Calculated properties

Q: What does r²SCAN+rVV10 give for an isolated slab with 6 metal-atom layers built from bulk P42/nmc ZrO₂ in the (001) orientation (indexed with a = 3.6 Å, b = 3.6 Å, c = 5.2 Å, 1 × (O → 2 F) per 26 Å² surface cell on each side) (remark: not checked against measurements; the film left that phase as it relaxed, and what it became depends on the search)?
A: The half the slab's total excess 2D stress along the 5.08 Å lattice vector (tensile positive) is -5.40 N/m, the half the slab's total excess 2D stress perpendicular to the 5.08 Å lattice vector (tensile positive) is -4.72 N/m and the magnitude of the excess stress σxy per face (x along the 5.08 Å cell edge) is 1.18 N/m.